Calculated properties

| Formula | Case | Method | Remark | Result |
|---|---|---|---|---|
| surface product of Ru(CpEt)2 + O-H* → O-Ru(CpEt)* + HCpEt on a-Ta2O5 with 4.7 OH sites per square nanometer | reaction Ru(EtCp)* + H2 → RuH* + EtCpH, 1.27 nm² slab cell, gas phase at 10 Pa | transition-state theory on ωB97M-V//r2SCAN+rVV10 | not checked against measurements; a lower path may exist; a structure isn't fully relaxed; one patch of a glass that a learned potential made; other bonds change too; the adsorbed molecule has a nearly broken bond; the product can fall back, so it assumes a further step that takes 1 s; the saddle covers only part of the step; the slab has a lower form; with estimated vibrations | log₁₀ of the net reaction rate per surface site (s⁻¹) at 150 °C, side reactions ignored -17.4; log₁₀ of the net reaction rate per surface site (s⁻¹) at 250 °C, side reactions ignored -16.3; log₁₀ of the net reaction rate per surface site (s⁻¹) at 350 °C, side reactions ignored -15.6; log₁₀ of the net reaction rate per surface site (s⁻¹) at 450 °C, side reactions ignored -15.1 |
| methylated a-SiO2 slab modeling SiOCH, bearing 2.8 Si-CH3 groups and 1.4 OH groups per nm² | reaction [C4H12NSi]* + CoCp(CO)2 → [C4H12NSi]Co(C5H5)(CO)* + CO (CoCp(CO)2 = dicarbonyl(cyclopentadienyl)cobalt) at a full inhibitor layer of bis(dimethylamino)dimethylsilane (bound by SiMe2(NMe2)2 + H* → SiC4H12N* + C2H7N; 0.7 per nm²), 1.45 nm² slab cell, gas phase at 10 Pa | transition-state theory on rev-vdW-DF2//r2SCAN+rVV10 | not checked against measurements; one patch of a glass that a learned potential made; the slab may have a lower form; with estimated vibrations | log₁₀ of the net reaction rate per surface site (s⁻¹) at 150 °C, side reactions ignored -16.7; log₁₀ of the net reaction rate per surface site (s⁻¹) at 250 °C, side reactions ignored -13.7; log₁₀ of the net reaction rate per surface site (s⁻¹) at 350 °C, side reactions ignored -11.6 |
| clean (110) facet of Mo | reaction C2H5S* + H2 → C2H6S + H* at a full inhibitor layer of diethyl sulfide (bound by Et2S → C2H5S* + C2H5*; 2.6 per nm²), 1.54 nm² slab cell, gas phase at 10 Pa | transition-state theory on r2SCAN+rVV10 | this method missed its lab check on layers' densities and losses; the loss may only thin the layer; the reference surface relaxed to a lower form; the saddle may be that of another motion | log₁₀ of the net reaction rate per surface site (s⁻¹) at 150 °C, side reactions ignored -20.4; log₁₀ of the net reaction rate per surface site (s⁻¹) at 250 °C, side reactions ignored -13.1; log₁₀ of the net reaction rate per surface site (s⁻¹) at 350 °C, side reactions ignored -8.6; log₁₀ of the net reaction rate per surface site (s⁻¹) at 450 °C, side reactions ignored -6.3 |
| amorphous Al2O3 with 7.2 OH/nm² | reaction O-H* + hexyne → O-(hexyne·H)* (hexyne = 3-hexyne), 1.11 nm² slab cell, gas phase at 10 Pa | transition-state theory on r2SCAN+rVV10 | this method missed its lab check on sticking probabilities; a lower path may exist; includes a surface proton's move; one patch of a glass that a learned potential made; the product can fall back, so it assumes a further step that takes 1 s; the slab has a lower form | log₁₀ of the net reaction rate per surface site (s⁻¹) at 150 °C, side reactions ignored -12.0; log₁₀ of the net reaction rate per surface site (s⁻¹) at 250 °C, side reactions ignored -10.2; log₁₀ of the net reaction rate per surface site (s⁻¹) at 350 °C, side reactions ignored -10.6; log₁₀ of the net reaction rate per surface site (s⁻¹) at 450 °C, side reactions ignored -11.2 |
| clean (0001) facet of Ru | reaction Hf(NMe2)4 → C8H23HfN4* + H* (by C-H scission; Hf(NMe2)4 = tetrakis(dimethylamido)hafnium) at a full inhibitor layer of aniline (bound by aniline → C6H6N* + ½ H2; 1.9 per nm²), less one molecule per cell,, 1.57 nm² slab cell, gas phase at 10 Pa | transition-state theory on optB88-vdW//r2SCAN+rVV10 | not checked against measurements; with estimated vibrations | log₁₀ of the net reaction rate per surface site (s⁻¹) at 150 °C, side reactions ignored 4.1; log₁₀ of the net reaction rate per surface site (s⁻¹) at 250 °C, side reactions ignored 4.1; log₁₀ of the net reaction rate per surface site (s⁻¹) at 350 °C, side reactions ignored 4.0 |
| non-crystalline Si3N4 with 4.3 surface NH2 and 4.3 surface NH per square nanometer | reaction [C4H8O]* + Ru(tmm)(CO)3 → [C4H8O]Ru(tmm)(CO)2* + CO (Ru(tmm)(CO)3 = tricarbonyl(trimethylenemethane)ruthenium) at a full inhibitor layer of butanal (bound by butanal → C4H8O*; 0.9 per nm²), 1.16 nm² slab cell, gas phase at 10 Pa | transition-state theory on optB88-vdW//r2SCAN+rVV10 | not checked against measurements; a spectator ligand has slipped on or left its metal; its edge-sharing tetrahedra may be unusually reactive; one patch of a glass that a learned potential made; the slab has a lower form; with estimated vibrations | log₁₀ of the net reaction rate per surface site (s⁻¹) at 150 °C, side reactions ignored -24.1; log₁₀ of the net reaction rate per surface site (s⁻¹) at 250 °C, side reactions ignored -19.5; log₁₀ of the net reaction rate per surface site (s⁻¹) at 350 °C, side reactions ignored -16.4 |
| amorphous HfO2 with 6.7 OH/nm² | reaction [CH3O3S]* + Hf(NMe2)4 → NMe2* + [CH3O3S]Hf(NMe2)3* (Hf(NMe2)4 = tetrakis(dimethylamido)hafnium) at a full inhibitor layer of methanesulfonic acid (bound by MeSO3H + OH* → CH3SO3* + H2O; 4.2 per nm²), 1.19 nm² slab cell, gas phase at 10 Pa | transition-state theory on rev-vdW-DF2//r2SCAN+rVV10 | not checked against measurements; from a constrained structure, not a true saddle; in the adsorbed product the ligand only bridges to the surface; one patch of a glass that a learned potential made; the constraint may raise the top; the product can fall back, so it assumes a further step that takes 1 s; with estimated vibrations | log₁₀ of the net reaction rate per surface site (s⁻¹) at 150 °C, side reactions ignored -34.7; log₁₀ of the net reaction rate per surface site (s⁻¹) at 250 °C, side reactions ignored -32.1; log₁₀ of the net reaction rate per surface site (s⁻¹) at 350 °C, side reactions ignored -30.3 |
| bare TiN(100) | reaction [C4H7O]* + Ru(PhEt)(Et-chd) → [C4H7O]Ru(PhEt)* + Et-chd (Ru(PhEt)(Et-chd) = (1-ethyl-1,4-cyclohexadiene)(ethylbenzene)ruthenium) at a full inhibitor layer of butanal (bound by butanal → C4H7O* + ½ H2; 5.6 per nm²), less one molecule per cell,, 1.78 nm² cell, gas at 10 Pa | transition-state theory on r2SCAN+rVV10 | not checked against measurements; from a constrained structure, not a true saddle; the separated products may be too high; the true top may be higher; with estimated vibrations | log₁₀ of the net reaction rate per surface site (s⁻¹) at 150 °C, side reactions ignored -26.8; log₁₀ of the net reaction rate per surface site (s⁻¹) at 250 °C, side reactions ignored -22.0; log₁₀ of the net reaction rate per surface site (s⁻¹) at 350 °C, side reactions ignored -18.6 |
| clean (110) facet of W | reaction Mo(CO)6 → Mo(CO)5* + CO* at a full inhibitor layer of methanesulfonic acid (bound by MeSO3H → CH3SO3* + ½ H2; 6.1 per nm²), 1.48 nm² slab cell, gas phase at 10 Pa | transition-state theory on r2SCAN+rVV10 | not checked against measurements; from a constrained structure, not a true saddle; the final products' energy is unknown; with estimated vibrations | log₁₀ of the net reaction rate per surface site (s⁻¹) at 150 °C, side reactions ignored -89.0; log₁₀ of the net reaction rate per surface site (s⁻¹) at 250 °C, side reactions ignored -72.5; log₁₀ of the net reaction rate per surface site (s⁻¹) at 350 °C, side reactions ignored -61.2 |
| hydroxylated monoclinic ZrO2(-111), with 4.5 bridging OH per nm² | reaction O-[C4H12NSi]* + Hf(NMe2)4 → O-Hf(NMe2)3* + [C4H12NSi]NMe2* (Hf(NMe2)4 = tetrakis(dimethylamido)hafnium) at a full inhibitor layer of bis(dimethylamino)dimethylsilane (bound by SiMe2(NMe2)2 + H* → SiC4H12N* + C2H7N; 2.3 per nm²), 1.33 nm² cell, gas at 10 Pa | transition-state theory on r2SCAN+rVV10 | not checked against measurements; from a constrained structure, not a true saddle; the final products' energy is unknown; the reference layer relaxed to a lower form; with estimated vibrations | log₁₀ of the net reaction rate per surface site (s⁻¹) at 150 °C, side reactions ignored -48.2; log₁₀ of the net reaction rate per surface site (s⁻¹) at 250 °C, side reactions ignored -40.5; log₁₀ of the net reaction rate per surface site (s⁻¹) at 350 °C, side reactions ignored -35.3 |
| Cu2O(100) with 5.6 bridging OH per nm² (a model of copper's native oxide) | reaction C3H9OSi* + H2 → C3H10OSi + H* at a full inhibitor layer of (dimethylamino)trimethylsilane (bound by SiMe3(NMe2) + H* → SiC3H9* + C2H7N; 2.8 per nm²), 1.43 nm² cell, gas at 10 Pa | transition-state theory on HSE06-D3(BJ)//r2SCAN+rVV10 | r2SCAN+rVV10 missed its lab check on layers' densities and losses; a higher saddle may lie on the way | log₁₀ of the net reaction rate per surface site (s⁻¹) at 150 °C, side reactions ignored -8.2; log₁₀ of the net reaction rate per surface site (s⁻¹) at 250 °C, side reactions ignored -6.0; log₁₀ of the net reaction rate per surface site (s⁻¹) at 350 °C, side reactions ignored -4.5; log₁₀ of the net reaction rate per surface site (s⁻¹) at 450 °C, side reactions ignored -3.5 |
| Si(100)-(2×1), with one H on each dimer atom | reaction Ru(tmm)(CO)3 → Ru(tmm)(CO)2* + CO (Ru(tmm)(CO)3 = tricarbonyl(trimethylenemethane)ruthenium) at a full inhibitor layer of butylphosphonic acid (bound by BuPO3H2 + H* → PC4H10O3* + H2; 5.1 per nm²), less one molecule per cell,, 1.18 nm² cell, gas at 10 Pa | transition-state theory on HSE06-D3(BJ)//r2SCAN+rVV10 | not checked against measurements; from a constrained structure, not a true saddle; the final products' energy is unknown; with estimated vibrations | log₁₀ of the net reaction rate per surface site (s⁻¹) at 150 °C, side reactions ignored -69.0; log₁₀ of the net reaction rate per surface site (s⁻¹) at 250 °C, side reactions ignored -55.7; log₁₀ of the net reaction rate per surface site (s⁻¹) at 350 °C, side reactions ignored -46.6 |
| clean (111) facet of Cu | reaction RuO4 → RuO3* + O* at a full inhibitor layer of ethanol (bound by EtOH → C2H5O* + ½ H2; 4.7 per nm²), less one molecule per cell,, 1.48 nm² slab cell, gas phase at 10 Pa | transition-state theory on optB88-vdW//r2SCAN+rVV10 | not checked against measurements; an unconfirmed saddle; its electronic state is in doubt; the inhibitors move aside, over an unknown barrier; the product can fall back, so it assumes a further step that takes 1 s; with estimated vibrations | log₁₀ of the net reaction rate per surface site (s⁻¹) at 150 °C, side reactions ignored -2.7; log₁₀ of the net reaction rate per surface site (s⁻¹) at 250 °C, side reactions ignored -2.0; log₁₀ of the net reaction rate per surface site (s⁻¹) at 350 °C, side reactions ignored -1.6 |